Calculated properties

CdVPd2 [P4/mmm], on the lattice of MgVPd2 | DFT-PBEsol | density of states within about 0.2 eV of the Fermi level: 0.748 states/eV per atom | mean Fermi velocity: 3.907 10⁵ m/s | Drude plasma energy (mean over directions): 5.166 eV | Drude plasma energy (in the basal plane): 5.021 eV | Drude plasma energy (along c): 5.443 eV | resistivity times mean free path, ρλ (mean over directions): 9.261 10⁻¹⁶ Ω m²
AlIn2NSb2 [P3m1], at 2 gigapascals | HSE12s | density of states within about 0.2 eV of the Fermi level: 0.118 states/eV per atom
Co3Si [P63/mmc], +1.2% uniaxial strain along [0001] | MS-B86bl | density of states within about 0.2 eV of the Fermi level: 0.813 states/eV per atom | energy relative to the unstrained cell: 2.006 meV/atom | uniaxial stress, positive in tension: 5.326 GPa
CoRh7 [Fm-3m] | HISS (remark: not the ground state) | density of states within about 0.2 eV of the Fermi level: 0.568 states/eV per atom | spin polarisation near the Fermi level: 12.12 % | shear modulus (Hill average): 150.4 GPa | Young's modulus (Hill average): 379.5 GPa | elastic constant C11: 409.7 GPa | elastic constant C12: 192.9 GPa
NbTiSi2 [Immm] | DFT-HSE06 | density of states within about 0.2 eV of the Fermi level: 0.337 states/eV per atom | mean Fermi velocity: 6.917 10⁵ m/s
Ti2NP [P6_3/mmc] | OFR2 | density of states within about 0.2 eV of the Fermi level: 0.262 states/eV per atom
AgPd3Ti2 [P4mm], lattice parameters set to Hf2Pd3Ag values | DFT-HSE06 | density of states within about 0.2 eV of the Fermi level: 0.340 states/eV per atom
Ti2Ta2GeSi [P4mm] | DFT-r2SCAN | density of states within about 0.2 eV of the Fermi level: 0.519 states/eV per atom
NiWB [Cmcm] | DFT-HSE06 | density of states within about 0.2 eV of the Fermi level: 0.361 states/eV per atom
tungsten digermanide [Fddd] | MS2 | density of states within about 0.2 eV of the Fermi level: 0.453 states/eV per atom
Al3PdHf2 [R-3m] | HSE12s | density of states within about 0.2 eV of the Fermi level: 0.550 states/eV per atom
L12 Rh3Ta [Pm-3m], uniaxial [001] strain of +1.2% | HISS+SOC | density of states within about 0.2 eV of the Fermi level: 0.294 states/eV per atom | mean Fermi velocity: 7.398 10⁵ m/s | energy relative to the unstrained cell: 2.097 meV/atom | uniaxial stress, positive in tension: 4.147 GPa